[r²SCAN] MgHfZn11 [C2/m, no. 12]: quadrupole coupling size (Hf) = 365 MHz, highest NQR line (Hf) = 71.2 MHz
[r²SCAN+rVV10] Cs2Rb2TeSe [P4mm]: quadrupole coupling size (Rb) = 4.41 MHz, highest NQR line (Rb) = 2.32 MHz, field gradient Vzz (Te) = 1.86 ×10²¹ V/m², field gradient's asymmetry (Te) = 0.00, field gradient Vzz (Se) = -0.78 ×10²¹ V/m², field gradient's asymmetry (Se) = 0.00
[r²SCAN] potassium cuprate(III) (KCuO2) [Cmcm, no. 63]: quadrupole coupling size (Cu) = 57.9 MHz, highest NQR line (Cu) = 29.1 MHz, field gradient Vzz (O) = -11.1 ×10²¹ V/m², field gradient's asymmetry (O) = 0.11, quadrupole coupling size (O) = 6.90 MHz, highest NQR line (O) = 2.06 MHz
[r²SCAN+U] NaV2O5 [Pmmn]: quadrupole coupling size (V) = 6.61 MHz, highest NQR line (V) = 1.37 MHz
[r²SCAN] Rh2GaAl [Pmma]: quadrupole coupling size (Al) = 0.575 MHz, highest NQR line (Al) = 0.156 MHz
[r²SCAN] BeGeN2 [Pna21]: quadrupole coupling size (Ge) = 7.81 MHz, highest NQR line (Ge) = 1.28 MHz
[r²SCAN] ScZrS [P4/nmm, no. 129]: quadrupole coupling size (Zr) = 20.2 MHz, highest NQR line (Zr) = 6.07 MHz, field gradient Vzz (S) = -1.46 ×10²¹ V/m², field gradient's asymmetry (S) = 0.00, quadrupole coupling size (S) = 2.45 MHz, highest NQR line (S) = 1.23 MHz
[r²SCAN+U] NaCo(CO3)2 [R-3, no. 148]: quadrupole coupling size (O) = 7.83 MHz, highest NQR line (O) = 2.11 MHz
[r²SCAN] SrCu4Al4 [I4/m, no. 87]: quadrupole coupling size (Cu) = 26.4 MHz, highest NQR line (Cu) = 13.2 MHz, field gradient Vzz (Al) = -1.58 ×10²¹ V/m², field gradient's asymmetry (Al) = 0.84, quadrupole coupling size (Al) = 5.60 MHz, highest NQR line (Al) = 1.52 MHz
[r²SCAN] MnAs2 [Pnnm, no. 58]: quadrupole coupling size (As) = 92.7 MHz, highest NQR line (As) = 49.2 MHz
[r²SCAN] Remeika phase La3Ru4Sn13: quadrupole coupling size (Ru) = 28.9 MHz, highest NQR line (Ru) = 8.66 MHz
[r²SCAN+U+rVV10] KLiMoCl6 [Cc]: quadrupole coupling size (Li) = 0.031 MHz, highest NQR line (Li) = 0.016 MHz, field gradient Vzz (Mo) = -15.0 ×10²¹ V/m², field gradient's asymmetry (Mo) = 0.04, quadrupole coupling size (Mo) = 8.00 MHz, highest NQR line (Mo) = 2.40 MHz